First-principles data

MACE-MPA-0 (machine-learned potential) gives InGa3P3Bi (R3m, rhombohedral) (remark: doubtful: the cell is unstable against strain in DFT) a bulk modulus of 54 GPa. MACE-MPA-0 (machine-learned potential) gives intermetallic GdIr2Ga2 (I4/mmm, tetragonal) a bulk modulus of 129 GPa. PET-OMAD-S (machine-learned potential) gives Mg2CdZnSeS3 (Cm, monoclinic) a bulk modulus of 58 GPa. MACE-MPA-0 (machine-learned potential) gives InGa2AuAs4 (indium gallium gold arsenide) (Pmm2, orthorhombic) a bulk modulus of 56 GPa. DFT-PBEsol gives MgZr2Ta (Cmmm) a bulk modulus of 87 GPa. MACE-MPA-0 (machine-learned potential) predicts that Ca4MnFeN4 (calcium manganese iron nitride) (Cm, monoclinic) (remark: not the ground state) has a bulk modulus of 73 GPa. PET-OMat-S (machine-learned potential) gives Cu3AsTe4 (I-42m, tetragonal) a bulk modulus of 53 GPa. DFT-HSE06 gives ZrNiSi (zirconium nickel silicide) (Imma, orthorhombic) a bulk modulus of 179 GPa. PET-OMat-S (machine-learned potential) predicts that Cd2Sn2P3Sb (C2, monoclinic) has a bulk modulus of 48 GPa. vdW-DF2 gives Mg2SnSiO6 (R3, rhombohedral) a bulk modulus of 147 GPa. DFT-HSE06 gives intermetallic V2Ru (P-3m1, trigonal) a bulk modulus of 270 GPa. DFT-PBEsol gives intermetallic CaSr3Zn2 (P4mm, tetragonal) a bulk modulus of 22 GPa. DFT-PBEsol gives CuHf3N4 (copper hafnium nitride) (Pm-3m, cubic) a bulk modulus of 269 GPa. PET-OMAD-S+D3(BJ) (machine-learned potential) predicts that YInCu2O4 (yttrium indium copper oxide) (P-3m1, trigonal) (superlattice with 1/1 periodicity) has a bulk modulus of 130 GPa. DFT-PBEsol gives Cu2CdCl4 (copper cadmium chloride) (P-42m, tetragonal) a bulk modulus of 24 GPa. DFT (LDA) predicts that KBrCl2 (R-3m, rhombohedral) has a bulk modulus of 21 GPa.